ωB97M(2)//PBE0-D3(BJ) run on gas-phase reaction AlF3 + H2S → AlF2(SH) + HF (remark: not checked against measurements; the saddle lies below the separated products; the barrier from the reactants' complex may be much higher) finished: one-step enthalpic barrier at 298 K, measured from the isolated reactants = 5.1 kJ mol⁻¹
CCSD(T)//ωB97X-D3(BJ) run on gas-phase electron-impact dissociative ionization Si(NH2) + e⁻ → Si⁺ + NH2 + 2e⁻ (remark: not checked against measurements) finished: thermodynamic energy threshold E_thr at 0 K = 12.45 eV
ωB97M(2)//PBE0-D3(BJ) run on gaseous Cr(mmp)3, mmp: 1-methoxy-2-methyl-2-propoxo finished: energy of the BS doublet above the quartet = 77.4 kJ mol⁻¹
optB88-vdW//rev-vdW-DF2 run on cyclo[CH(CH2CH3)CH2CH2CH2CH2]* on Al/Ni-terminated NiAl(110) (remark: the same calculation in rev-vdW-DF2 missed its lab check) finished: adsorption energy ΔE_ads (exothermic negative) = -0.68 eV, energy of formation from CH4(g) and H2(g) = 3.98 eV
HSE06 ΔSCF on r2SCAN+rVV10 geometries run on pristine p(2×2)-reconstructed Si(100) with buckled dimers, In atom (bonded to 3 C, and to Si of the surface) of intact adsorbed InMe3, adsorbate coverage of 0.85 per nm² (remark: not checked against measurements; at best metastable, as a reacted form is lower) finished: binding-energy shift ΔEB of the In 3d5/2 peak from In with 3 C neighbours in trimethylindium vapour = -2.83 eV
r2SCAN run on amorphous mixed oxide of indium, gallium and zinc in the atomic proportions 2:1:2, Zn atom (bonded to 4 O; 3.47 Å from the defect) at an O vacancy holding two H (charge +2; as one H on metal and a hydroxyl; the missing O was bonded to 2 In and 2 Zn; nearest metals In at 2.2 Å, In at 2.6 Å, Zn at 2.7 Å, Zn at 3.0 Å and In at 3.8 Å) (remark: not checked against measurements; a learned potential made the glass; the structure isn't a minimum in HSE06; without the cell's charged background, about 0.2 eV higher per unit of positive charge; with the core hole its sign may differ) finished: initial-state contribution to the Zn 1s binding energy shift from the average over Zn atoms in the defect-free film = -0.36 eV, Zn 1s binding energy shift without final-state effects, relative to the same atom in the absence of the defect = 0.19 eV
r2SCAN run on amorphous mixed oxide of indium, gallium and zinc in the atomic proportions 10:1:1, O atom (bonded to 4 In; 3.11 Å from the defect) at an O vacancy (charge 0; the missing O was bonded to 4 In; nearest metals In at 1.7 Å, In at 2.3 Å, In at 2.6 Å, In at 2.7 Å and Ga at 3.4 Å) (remark: such values missed their lab check; a learned potential made the glass; it may ionize in a larger cell) finished: nuclear quadrupole coupling constant C_Q of ¹⁷O = 3.41 MHz, EFG asymmetry parameter η = 0.86
HSE06 on r2SCAN+rVV10 geometries run on Zr-substituted perovskite SrTiO3 (4 Zr on Ti sites per 8 formula units), disorder modeled by one quasirandom supercell at zero stress (remark: not checked against measurements) finished: total energy minus the combined energy of 0.5 SrTiO3 and 0.5 SrZrO3, each in the perovskite structure = 88.6 meV per formula unit
r2SCAN run on amorphous oxide of Ga and Zn in the atomic ratio 1:5, O atom (bonded to 2 Ga and 1 Zn; 3.04 Å from the defect) at an O vacancy holding two H (charge 0; as two H on metals; the missing O was bonded to 2 Ga and 1 Zn; nearest metals Ga at 1.7 Å, Zn at 1.9 Å, Ga at 2.9 Å, Zn at 3.4 Å and Zn at 3.6 Å) (remark: not checked against measurements; a learned potential made the glass; includes a lasting rearrangement of the glass; with the core hole its sign may differ) finished: initial-state contribution to the O 1s binding energy shift from the average over O atoms in the defect-free film = -0.49 eV, O 1s binding energy shift without final-state effects, relative to the same atom in the absence of the defect = -0.51 eV
harmonic transition-state theory on r2SCAN+rVV10//rev-vdW-DF2 run on the reaction Ni(CO)3* → Ni(CO)2* + CO* on Si-terminated NiSi2(111) (remark: the same calculation in rev-vdW-DF2 missed its lab check on barriers; the saddle has no imaginary mode on a rigid slab) finished: log10 k_fwd (s⁻¹) at 200 °C = 8.7, log10 k_fwd (s⁻¹) at 300 °C = 9.3, log10 k_fwd (s⁻¹) at 400 °C = 9.8, log10 of the site-normalized backward rate constant in s⁻¹ at unit coverages, 300 °C = 12.5
r2SCAN run on amorphous mixed oxide of indium, gallium and zinc in the atomic proportions 4:2:3, metal with a share of the trapped electrons at an O vacancy holding one H (charge -1; with two electrons trapped on metals) (remark: such values missed their lab check, which had only other elements; a learned potential made the glass; most sites may ionize in a larger cell; some sites include a lasting rearrangement of the glass; most sites are probably less stable than at charge +1) finished: mean magnitude of the ¹¹⁵In quadrupolar coupling constant C_Q over the 7 sites coordinated by 4 O = 234 MHz
ωB97M-V/C-PCM//B3LYP-D4 run on transformation of H2O plus Ge(OH)(GeH3)(SiH3)2 into Ge(OH)2(GeH3)(SiH3) plus SiH4 under aqueous conditions, 1 molar in pure water, molecules treated as undissociated, explicit solvent omitted (remark: checked against only a few measurements) finished: Gibbs free energy of reaction at 25 °C = -27.6 kJ mol⁻¹
ωB97M-V//ωB97X-D3(BJ) run on anion dissociation (GaHF2⁻ → GaHF⁻ + F, gas phase) (remark: not checked against measurements) finished: ΔE_diss(0 K) = 4.64 eV
r2SCAN run on amorphous oxide of In and Ga in the atomic ratio 3:1, Ga atom (bonded to 5 O at 1.85 to 2.03 Å), defect-free, melt-quenched sample 4 (remark: such values missed their lab check; a learned potential made the glass; the sign means little, as η is near 1) finished: nuclear quadrupole coupling constant C_Q of ⁷¹Ga = -6.1 MHz, EFG asymmetry parameter η = 0.90
ωB97M-V//ωB97X-D3(BJ) run on gas-phase dissociative ionization e⁻ + AlCpH → AlH + Cp⁺ + 2 e⁻ (remark: not checked against measurements) finished: thermodynamic energy threshold E_thr at 0 K = 10.34 eV
r2SCAN run on S at the coincidence interface of Cu(111) with Ti(0001), one solute atom per 0.66 nm², matched at 4:3 surface cells, rotated by 30°, Ti strained by -0.6% and -0.6% (remark: not checked against measurements; an idealized interface, with no sites tried inside the Ti) finished: impurity segregation energy from substitutional solution in bulk copper, energetically most favourable site (negative if bound) = -1.26 eV
PBEsol run on 8-formula-unit anatase TiO2 cell containing 4 In_Ti and 2 oxygen vacancies (V_O), lowest in energy of the arrangements tried, relaxed to σij = 0, C2/m space group, indexed on the ideal anatase cell with a ≤ b (remark: not checked against measurements; the anatase cell is partly reconstructed) finished: unit-cell edge length a = 3.603 Å, lattice constant b = 4.011 Å, cell parameter along the c axis = 10.715 Å, formula-unit volume = 37.54 Å^3, max(abs(α − 90°), abs(β − 90°), abs(γ − 90°)) = 13.6 °
HISS run on an interstitial N2 molecule in amorphous In-Zn oxide (In:Zn = 1:2), at a site beside a void where it rests at charge 0 as an N2 molecule, with N bonded to In at 2.40 Å, and N bonded to Zn at 2.35 Å, Fermi level at the conduction band minimum, against N2 gas (remark: a learned potential made the glass; not checked against measurements; without dispersion; one site in one model) finished: E^f (q = 0) = 1.43 eV
r2SCAN on HSE06 geometries run on alpha-quartz SiO2, Si vacancy adjacent to substitutional F on the O site, charge -2, spin 1/2, about C1 symmetry, nucleus: Si with 4 O at 1.60 to 1.65 Å, 1.6 Å from the atom with the most spin (remark: HSE06, which gave the structure, may spread the hole too far) finished: net unpaired spin inside the atomic Voronoi polyhedron = 0.003 electrons
CCSD(T)//ωB97X-D3(BJ) run on gaseous RhF(NH2), name: amidofluororhodium (remark: not checked against measurements) finished: first VDE of the corresponding monoanion = 2.30 eV
harmonic transition-state theory on r2SCAN+rVV10//rev-vdW-DF2 run on reaction CH3CH2OH* + F* → CH3CH2O* + HF* on the Mo(110) surface (remark: the same calculation in rev-vdW-DF2 missed its lab check on barriers; a lower minimum lies just before the saddle) finished: common logarithm of the rate constant of the forward reaction in s⁻¹ per site, at 200 °C and unit coverages = 8.5, common logarithm of the rate constant of the forward reaction in s⁻¹ per site, at 300 °C and unit coverages = 9.4, common logarithm of the rate constant of the forward reaction in s⁻¹ per site, at 400 °C and unit coverages = 9.9
LAK on r2SCAN geometries run on amorphous In-Ga-Zn oxide (In:Ga:Zn = 2:3:1), In atom (bonded to 5 O; to 6 O without the defect; 2.18 Å from the defect) at an O vacancy (charge +2; the missing O was bonded to 1 In and 2 Ga; nearest metals In at 2.2 Å, Ga at 2.2 Å, Ga at 2.3 Å, In at 3.4 Å and Zn at 3.4 Å) (remark: such values missed their lab check, which had only other elements; a learned potential made the glass) finished: ¹¹⁵In C_Q = -187 MHz
transition-state theory on HSE06-D3(BJ)//r2SCAN+rVV10 run on otherwise clean Ge(001)-2×1, reaction SiH2Cl* → SiH2* + Cl* (decomposition of an adsorbed fragment; the group's Cl moves to a surface Ge atom that is three or more bonds from its site, and its Si atom bonds to a surface Ge atom that is two bonds from its site) at the two atoms of one dimer (Ge-SiH2Cl and Sn-Cl), 2.56 nm² cell (remark: r2SCAN+rVV10 missed its lab check on barriers; a higher saddle may lie on the way; a lower path may exist; a state with two lone dangling bonds may have a lower, spin-polarized form; other bonds change too) finished: log10 of the rate coefficient for crossing the barrier, in s⁻¹, at 300 °C = 0.1, log10 of the rate coefficient for crossing the barrier, in s⁻¹, at 400 °C = 1.9, log10 of the rate coefficient for crossing the barrier, in s⁻¹, at 500 °C = 3.3
optB88-vdW run on MnP-type IrSi (Pnma) (remark: has imaginary modes) finished: relaxed volume difference with respect to the rev-vdW-DF2 value = 2.0 %
r2SCAN run on N at the Σ3 (111)[1-10] symmetric tilt grain boundary in fcc Cu, most stable interstitial site, one solute atom per 0.66 nm² (remark: this method missed its lab check) finished: energy change on moving the solute from an interstitial site in bulk Cu to the segregation site = -0.09 eV
r2SCAN+rVV10//rev-vdW-DF2 run on splitting of SiCl2N(CH3)2* into N(CH3)2* + SiCl2* on the mixed cobalt/silicon-terminated CoSi(100) surface (remark: the same calculation in rev-vdW-DF2 missed its lab check; the slab's lower magnetic state isn't used) finished: forward activation barrier from the adsorbed reactant = 0.92 eV
PBE0-D3(BJ)/SMD//B3LYP-D4 with 12 explicit outer waters run on deprotonation of [Ti(C2O4)(OH)2(H2O)2] to [Ti(C2O4)(OH)3(H2O)]⁻ and H⁺ in aqueous solution, ligand, in any protonation state: oxalate (remark: the same calculation in ωB97M-V/SMD missed its lab check; the method's mean absolute error on like measurements is 2.2 log units) finished: pK_a at 25 °C = 3.0
rev-vdW-DF2 with HSE06 band edges run on zeta-Nb2O5, Cl interstitial, chemical potentials referenced to the elemental phases (remark: a lower state may be missing; not checked against measurements) finished: defect formation energy at mid-gap = 2.31 eV, favoured charge state with the Fermi energy at the middle of the band gap = 1 e
PBE0-D3(BJ)//ωB97X-D3(BJ) run on gas-phase negative ion formation via e⁻ + MoF3Cl3 → MoF2Cl3 + F⁻ (remark: not checked against measurements) finished: thermodynamic energy threshold E_thr at 0 K = -0.31 eV
rev-vdW-DF2 run on B substituting for one Ru atom 3.9 Å beneath the stepped Ru(10-15) surface (remark: this method missed its lab check on pure metals) finished: substitution energy E_sub with BH3 gas minus 3/2 H2 as the B reservoir and solid Ru as the Ru reservoir = 0.89 eV
ωB97M-V//r2SCAN+rVV10 run on amorphous Ta2O5 surface with an OH density of 4.7 nm⁻², reaction O-H* + Ru(PhEt)(Et-chd) → O-Ru(Et-chd)(PhEt·H)* (Ru(PhEt)(Et-chd) = (1-ethyl-1,4-cyclohexadiene)(ethylbenzene)ruthenium), 1.27 nm² surface unit cell (remark: r2SCAN+rVV10 missed its lab check on barriers; a lower path may exist; one patch of a glass that a learned potential made; the slab has a lower form) finished: transition-state energy relative to the adsorbed state = 1.31 eV, TS energy relative to separated reactants = -0.29 eV
BEEF-vdW on rev-vdW-DF2 geometries run on 4H-SiC(0001), with one OH on each top Si atom, ordered monolayer of the silanetriol C12H28O3Si (O-H* + R-Si(OH)3 → O-Si(OH)2R* + H2O, R = dodecyl), 4.88 molecules per nm², 2 per cell (remark: not checked against measurements; on the hexagonally stacked one of this polytype's two terraces; the silanes aren't cross-linked) finished: ΔE_rxn per molecule (vs uncoated surface + gas, negative if favourable) = -0.02 eV